We ran transition-state theory on HSE06-D3(BJ)//r²SCAN+rVV10 on the reaction [C2H3O2]* + Ru(acac)3 → acac* + [C2H3O2]Ru(acac)2 (Ru(acac)3 = tris(acetylacetonato)ruthenium) at a full inhibitor layer of acetic acid (bound by AcOH + OH* → C2H3O2* + H2O; 3.4 per nm²) on OH-terminated amorphous SiO2 (4.1 OH nm⁻²) (1.45 nm² periodic slab, gas held at 10 Pa) (remark: not checked against measurements; crowded by its periodic images; from a constrained structure, not a true saddle; one patch of a glass that a learned potential made; the slab has a lower form; with estimated vibrations) and found that its log10 of the rate constant of the reaction from the adsorbed state in s⁻¹ (250 °C) is -14.7.

When the reaction O-H* + AlMe2(OiPr) → O-AlMe2* + iPrOH (AlMe2(OiPr) = isopropoxodimethylaluminium) at a full inhibitor layer of bis(dimethylamino)dimethylsilane (bound by SiMe2(NMe2)2 + H* → SiC4H12N* + C2H7N; 1.8 per nm²), less one molecule per cell, on amorphous Al2O3 with 7.2 OH per nm² (1.11 nm² cell, gas at 10 Pa) is calculated with transition-state theory on ωB97M-V//r²SCAN+rVV10 (remark: not checked against measurements; one patch of a glass that a learned potential made; the slab has a lower form; with estimated vibrations), the log10 of the rate constant of the reaction from the adsorbed state in s⁻¹ (250 °C) is 4.9.

We ran transition-state theory on rev-vdW-DF2//r²SCAN+rVV10 on the reaction N-H* + butanal → N-(butanal·H)* on β-Si3N4(0001) surface terminated with 6.0 OH nm⁻² and 6.0 NH nm⁻² (1.50 nm² periodic slab, gas held at 10 Pa) (remark: this method missed its lab check on sticking probabilities; a lower path may exist; the slab has a lower form; with estimated vibrations) and found that its log10 of the rate constant of the reaction from the adsorbed state in s⁻¹ (250 °C) is -11.2.

We ran transition-state theory on ωB97M-V//r²SCAN+rVV10 on the reaction O-[C4H12NSi]* + Hf(OtBu)4 → O-Hf(OtBu)3* + [C4H12NSi]OtBu (Hf(OtBu)4 = tetrakis(tert-butoxo)hafnium) at a full inhibitor layer of bis(dimethylamino)dimethylsilane (bound by SiMe2(NMe2)2 + H* → SiC4H12N* + C2H7N; 1.7 per nm²), less one molecule per cell, on OH-terminated amorphous HfO2 (6.7 OH nm⁻²) (1.19 nm² periodic slab, gas held at 10 Pa) (remark: not checked against measurements; crowded by its periodic images; from a constrained structure, not a true saddle; one patch of a glass that a learned potential made; with estimated vibrations) and found that its log10 of the rate constant of the reaction from the adsorbed state in s⁻¹ (250 °C) is -2.8.